Computed values

hexagonal WC [P-6m2], +2.4% uniaxial strain along [0001]
functional: rev-vdW-DF2
lowest zone-center optical phonon frequency (negative if imaginary): 535.6 1/cm